A C atom (in C3H5O2; bonded to 2 O and C) of reacted EtCOOH (split into C3H5O2 (on Si) and H (on O)) on dried amorphous SiO2, with strained, exposed Si and 1.4 free OH per nm² (coverage 0.69 per nm²) was studied in r2SCAN ΔSCF on r2SCAN+rVV10 geometries (remark: not checked against measurements; one small patch, and a learned potential made the glass; the surface is metastable, as it has a lower form; other products may be lower; less sure, as electrons probably drifted into a level that the hole pulls down), where its core-level C 1s binding-energy shift (relative to C bonded to 2 O and C in gaseous EtCOOH) equals -0.01 eV and its final-state (screening) part of the C 1s shift (relative to C bonded to 2 O and C in gaseous EtCOOH) equals -0.98 eV.